Calculated properties

With ωB97X-D3(BJ), we obtain for gaseous ScH(iPr)2⁻ (doublet, rearranged, anion of: hydridodiisopropylscandium) a stockholder (Hirshfeld) charge on Sc of 0.08 e and a spin population (Hirshfeld) of the scandium atom of 0.90. With r²SCAN on r²SCAN+rVV10 geometries, we obtain for a Cl atom (in Cl3Si; bonded to Si, and to Hf of the surface) of reacted SiCl4 (split into Cl3Si (on Hf and O) and Cl (on Hf)) on clean m-HfO2(001) (surface concentration Γ = 0.95 nm⁻²) (remark: the surface is metastable, as it has a lower form; includes a rearrangement of the slab; other products may be lower) a Cl Bader charge (ground state) of -0.72 e, a Bader atomic charge q(Cl) in the core-hole final state, hole charge counted of 0.01 e and a gain in QTAIM electron population of the adsorbate due to the core hole (exaggerates the charge transfer) of 0.16. Calculations on the fourth transition state in the aqueous cleavage of the Si-O bond of Si(NH2)2(OH)-OSiH3 (a cluster model of silicon oxynitride) by H3PO4 with H3O⁺ (3 further explicit waters, etchant at 1 mol/L, its parts already together, associative path; at this point: H transfer) with B3LYP-D4/C-PCM yield a silicon–oxygen separation along the bond to the leaving group of 1.626 Å and a magnitude of the imaginary vibrational frequency of 574 cm-1. Calculations on the gas-phase dissociation TeCl(NEt2)⁻ → Te(NEt2)⁻ + Cl with ωB97M-V//ωB97X-D3(BJ) (remark: not checked against measurements) yield an E_diss at 0 K of 2.57 eV. Calculations on a Zn atom (bonded to 4 O; 2.49 Å from the defect) at interstitial H (charge -1; as a hydroxyl; nearest metals Zn at 2.4 Å, Zn at 2.5 Å, Zn at 2.7 Å, Zn at 2.8 Å and Zn at 2.8 Å) in amorphous In-Zn oxide (In:Zn = 1:5) with r²SCAN (remark: not checked against measurements; a learned potential made the glass; it may ionize in a larger cell; metals trap two of the electrons, and in HSE06 such forms are almost never as stable as charge +1; without the cell's charged background, about 0.2 eV higher per unit of positive charge; with the core hole its sign may differ) yield an initial-state chemical shift of the Zn 1s binding energy from its mean in the defect-free film of -0.12 eV and an initial-state Zn 1s core-level binding energy shift relative to the same atom in the defect-free structure of -0.14 eV. With HISS, we obtain for Ru on Cd's site in zinc-blende CdTe (F-43m) (net spin 0 μB at charge +2 and 1 μB at charge +1) a ΔQ (+2/+1) of 5.53 amu^½ Å and a maximum ionic displacement between the +2 and +1 charge states of 0.21 Å. Calculations on cubic CuBe intermetallic (Pm-3m, no. 221) (under (110)[001] shear, all other stress components relaxed) with r²SCAN yield a lowest phonon frequency at 7% shear strain (small-supercell wavevectors, translational modes excluded, negative if imaginary) of 3.27 THz and a lowest phonon frequency at 10.5% shear strain (small-supercell wavevectors, translational modes excluded, negative if imaginary) of 2.38 THz. With rev-vdW-DF2//r²SCAN+rVV10, we obtain for the reaction HF(g) → HF(surface, split or whole) on clean (110) surface of rutile-phase GeO2 following HF adsorption to a coverage of 2.8 molecules/nm² (1.07 nm^2 surface supercell) (remark: not checked against measurements; sensitive to the slab's thickness) a mean energy of reaction for building up this coverage from zero of -1.57 eV and a mean ΔE_rxn from 1.9 nm⁻² up to this coverage of -1.52 eV. Calculations on HCOOH* on dmpd-precovered Ru(0001) (1.3 dmpd/nm²) (1.59 nm² cell, dmpd: 2,4-dimethylpentadienyl) with rev-vdW-DF2 yield a q_ads (Bader) of -0.11 e, a ΔΦ (after minus before adsorption) of -0.09 eV and a highest-frequency harmonic mode of the adsorbate of 2972 cm-1. With transition-state theory with Eckart tunneling on PW6B95-D3(BJ)//ωB97X-D3(BJ), we obtain for the reaction of Sn(OH)Cl3 with H2O to form Sn(OH)2Cl2 and HCl in the gas phase (remark: the same calculation in ωB97M-V missed its lab check on rates) a log10 of the high-pressure-limit rate constant (cm³ molecule⁻¹ s⁻¹) at 100 °C of -21.8, a log10 of the high-pressure-limit rate constant (cm³ molecule⁻¹ s⁻¹) at 200 °C of -20.1, a log10 of the high-pressure-limit rate constant (cm³ molecule⁻¹ s⁻¹) at 300 °C of -19.0 and a log10 of the high-pressure-limit rate constant (cm³ molecule⁻¹ s⁻¹) at 400 °C of -18.2. With r²SCAN ΔSCF on r²SCAN+rVV10 geometries, we obtain for a surface W atom (bonded to 10 W, and to 3 C of the adsorbate; 0.1 Å above the adsorbate-free surface's top heavy atom) beside intact adsorbed (benzene)(1,3-cyclohexadiene)ruthenium on clean W(110) (surface concentration Γ = 0.88 nm⁻²) (remark: its lab check passed, but had no case like this; partly dissociated, with a bond stretched by over 18%) a W 4f7/2 binding energy (referenced to the Fermi level, calibrated to one measured line) of 31.29 eV, a W 4f7/2 relative binding energy (substrate line set to zero) of -0.10 eV, an initial-state contribution to the W 4f7/2 core-level shift relative to the substrate peak of 0.00 eV and a ΔBE_final(W 4f7/2) vs. substrate peak of -0.10 eV. Calculations on trisilylamine adsorbed on Ge(100)-(2×1), with one OH and one H on each dimer, and every OH on the same side of the row (coverage 0.78 per nm², reacted: split into Si3NOH9 (with OH from the surface, unbound) and H (on Ge), 1 Si-H bond opened) with ωB97M-V//r²SCAN+rVV10 (remark: not checked against measurements; other products may be lower) yield a reactive adsorption energy E_ads vs. gas-phase adsorbate (more negative = stronger binding) of -1.76 eV. Calculations on the ligand redistribution WHF5(g) + AlH3(g) → WH2F4(g) + AlH2F(g) with transition-state theory with Eckart tunneling on r²SCAN-D4//ωB97X-D3(BJ) (remark: not checked against measurements; in ωB97M-V at 300 °C it's limited by collisions, so only an upper bound; one step's saddle wasn't found in DFT; overstated, as the saddle lies below the reactants; the pair may be trapped as a complex) yield a log10 of the high-pressure-limit rate constant (cm³ molecule⁻¹ s⁻¹) at 100 °C of -9.4, a log10 of the high-pressure-limit rate constant (cm³ molecule⁻¹ s⁻¹) at 200 °C of -9.3, a log10 of the high-pressure-limit rate constant (cm³ molecule⁻¹ s⁻¹) at 300 °C of -9.3 and a log10 of the high-pressure-limit rate constant (cm³ molecule⁻¹ s⁻¹) at 400 °C of -9.2. Calculations on gaseous NI3 (name: nitrogen triiodide) with binary-encounter-Bethe (BEB) theory on G0W0 levels//ωB97X-D3(BJ) (remark: not checked against measurements) yield a Maxwellian electron-impact ionization rate coefficient at T_e = 2 eV of 1.1e-15 m³/s, a Maxwellian electron-impact ionization rate coefficient at T_e = 3 eV of 7.4e-15 m³/s, a Maxwellian electron-impact ionization rate coefficient at T_e = 5 eV of 4e-14 m³/s and a Maxwellian electron-impact ionization rate coefficient at T_e = 10 eV of 1.7e-13 m³/s. With HSE06 ΔSCF on r²SCAN+rVV10 geometries, we obtain for a C atom (in CH3In; bonded to 3 H and In) of reacted InMe3 (split into CH3In (on N) and 2 × CH3 (on Si)) on clean β-Si3N4(10-10) surface (surface concentration Γ = 0.76 nm⁻²) (remark: its lab check passed, but had no case like this; other products may be lower) a C 1s binding energy (referenced to the vacuum level of the adsorbate-free surface, calibrated to one measured line) of 290.90 eV. With r²SCAN, we obtain for a free-standing 1.48 nm thick (11-20) film of Pd2Al3 (P-3m1) (7 atomic layers) a relaxed interlayer spacing d_1,2 (layers numbered from the top) of 2.065 Å, a relaxed interlayer spacing d_2,3 (layers numbered from the top) of 2.108 Å and a relaxed interlayer spacing d_3,4 (layers numbered from the top) of 2.106 Å.